DFT results

ordered AlZrTe0.5Se0.5 (space group #99), +1% biaxial strain in the (110) plane; DFT-PBEsol; reflectance at 589 nm 59.02 %; refractive index at 589 nm 2.728; extinction coefficient at 589 nm 3.568; refractive index at 193 nm 1.169; extinction coefficient at 193 nm 2.548
BiNdTe (space group #129); DFT-r2SCAN; spin polarisation near the Fermi level 57.66 %; largest spin moment on one atom 2.807 μB
Ag3Mn (space group #221); DFT-r2SCAN (remark: not the ground state); volume 17.1 Å³ per atom
2H-NbS2 (space group P63/mmc), +1.5% uniaxial strain along [1-100], other dimensions held; rSCAN; density of states within about 0.2 eV of the Fermi level 0.917 states/eV per atom
LuScNb2Si2 (space group Ima2); DFT-HSE06; density of states within about 0.4 eV of the Fermi level 0.599 states/eV per atom
NbHfSrNaO6 (space group #216); SCAN; computed band gap 3.00 eV
Mg2Ag3Cd3 (space group P-6m2), +0.8% uniaxial strain along [1-100]; PET-OMAD-S (machine-learned potential); energy relative to the unstrained cell 0.296 meV/atom; uniaxial stress, positive in tension 0.634 GPa
ordered Hf0.5Ti2.5C (space group #6); PET-OMat-S (machine-learned potential); shear modulus (Hill average) 50.53 GPa; Young's modulus (Hill average) 134.0 GPa; Poisson's ratio (Hill average) 0.327; longitudinal speed of sound in a polycrystal 5.701 km/s; transverse speed of sound in a polycrystal 2.894 km/s; elastic Debye temperature 389.8 K
NbAlCa2O6 (space group #225); DSH; computed band gap 5.68 eV
CaAl2Te4 (space group I422), +3% biaxial strain in the (110) plane; DFT-HSE06; mean electron mass 0.30 electron masses
C3Si (space group #51), +4.5% biaxial strain in the (001) plane, other dimensions held; GFN1-xTB (tight binding); computed band gap 1.90 eV
Pt5CrP (space group #123), spins alternating (100) planes; DFT-PBEsol; volume 14.8 Å³ per atom
InSb, +0.8% biaxial strain in the (110) plane; DFT-r2SCAN; density 5.512 g/cm³; mean distance to the nearest neighbour 2.846 Å; shortest distance from Sb to its first shell of neighbours 2.846 Å; longest distance from Sb to its first shell of neighbours 2.854 Å; strain normal to the (110) plane -0.548 % [experiment: unstrained InSb (F-43m): density 5.77 g/cm³ (300 K)]
Pd3Co (space group #166), at 10 GPa; DFT-PBEsol; change in volume -4.234 %
Y2Zr2S7 (space group Fd-3m); MS0 (remark: doubtful); hole mass (harmonic mean over directions) 0.543 m_e
PtZn2O4 (space group #65); DFT-PBEsol; volume 11.4 Å³ per atom
InMo6Si (space group #123); DFT-r2SCAN; volume 15.7 Å³ per atom
Sc5SiTe4 (space group #87), +4.5% biaxial strain in the (001) plane, other dimensions held; DFT-r2SCAN; density of states within about 0.2 eV of the Fermi level 0.640 states/eV per atom; energy relative to the unstrained cell 37.31 meV/atom; mean in-plane stress, positive in tension 4.570 GPa
Al3GaBP5 (space group #160), on the lattice of GaAl3BAs5; DFT-r2SCAN; computed smallest direct gap 0.992 eV
Ni3Pt (space group #139); PET-OMat-S (machine-learned potential); energy of formation -0.08 eV per atom
AlScLu2O6 (space group #12), +1.5% uniaxial strain along [010]; N12; hole mass (harmonic mean over directions) 1.299 m_e
MnNiV2O7 (space group C2), -3% uniaxial strain along [001]; MACE-MPA-0 (machine-learned potential) (remark: not the ground state); volume 12.7 Å³ per atom
ZnCa3O (space group #221); MACE-MPA-0 (machine-learned potential); longitudinal speed of sound in a polycrystal 5.234 km/s; transverse speed of sound in a polycrystal 3.026 km/s; elastic Debye temperature 352.6 K
ordered Hf0.5Ti0.5TaSi4 (space group #3); optB86b-vdW; volume 14.8 Å³ per atom
ordered ReSi0.5Ge0.5 (space group #4); r²SCAN+SOC; computed band gap 0.00 eV
SnPb2S3 (space group #59), +0.5% biaxial strain in the (001) plane; rMS-RPBEl; energy relative to the unstrained cell 0.454 meV/atom; mean in-plane stress, positive in tension 0.611 GPa
ZrHf4Co (space group P4/mmm), -2.4% uniaxial strain along [001]; DFT (LDA); density of states within about 0.2 eV of the Fermi level 1.082 states/eV per atom
Tl3AlNi6Y2 (space group #12), +1% biaxial strain in the (100) plane; DFT-PBEsol; density of states within about 0.4 eV of the Fermi level 0.860 states/eV per atom; energy relative to the unstrained cell 1.199 meV/atom; mean in-plane stress, positive in tension 1.158 GPa
PdBaS2 (space group #63); TASK; computed smallest direct gap 0.673 eV
CrIr3 (space group Pm-3m); PET-OMat-S (machine-learned potential); longitudinal speed of sound in a polycrystal 5.569 km/s; transverse speed of sound in a polycrystal 3.294 km/s; elastic Debye temperature 451.7 K
Ni5Pt7 (space group #25); DFT-r2SCAN (remark: doubtful); bulk modulus 226 GPa
SnZnTa4C2 (space group #187); DFT-r2SCAN; density of states within about 0.2 eV of the Fermi level 0.514 states/eV per atom